[optB88-vdW//rev-vdW-DF2] reaction Rh(C2H4)2(acac)* → Rh(CH3C(O)CHC(CH2)O)(C2H4)2* + H* on Rh(211) precovered with 4.5 Si per nm², 1.78 nm² cell, acac: acetylacetonate (remark: the same calculation in rev-vdW-DF2 missed its lab check on clean surfaces' barriers): activation barrier from the adsorbed reactant = 0.72 eV, energy of the transition state relative to the gas-phase reactant = -2.18 eV
[r2SCAN+rVV10//rev-vdW-DF2] the reaction Mo(CO)6* → Mo(CO)5* + CO* on Mo(321) precovered with 10.8 O per nm², 1.67 nm² cell (remark: the same calculation in rev-vdW-DF2 missed its lab check on clean surfaces' barriers; an adsorbed state may be short-lived; the layer rearranges into a higher form than its reference, and a lower one may exist): activation barrier from the adsorbed reactant = 0.02 eV
[r2SCAN+rVV10//rev-vdW-DF2] dissociation of adsorbed Ir(acac)(CO)2 into Ir(acac)(CO)* and CO* on iridium(111) bearing a NH precoverage of 3.7 nm⁻², 1.61 nm² cell, acac: acetylacetonate (remark: the same calculation in rev-vdW-DF2 missed its lab check on clean surfaces' barriers; the layer has a lower arrangement that the search missed; the search may have missed a lower arrangement of the layer): activation barrier from the adsorbed reactant = 0.75 eV, energy of the transition state relative to the gas-phase reactant = -2.43 eV, energy of the transition state less that on the clean surface, both relative to the gas = 0.78 eV
[rev-vdW-DF2] reaction Ni(CH2CHCH)* → Ni* + CH2CHCH* on Al-terminated NiAl(100) (remark: this method missed its lab check): activation barrier from the adsorbed reactant = 0.45 eV
[r2SCAN+rVV10//rev-vdW-DF2] CH3O(a) → CH3(a) + O(a) on RuAl(110)-Al/Ru (remark: the same calculation in rev-vdW-DF2 missed its lab check; the slab's lower magnetic state isn't used): activation barrier from the adsorbed reactant = 1.11 eV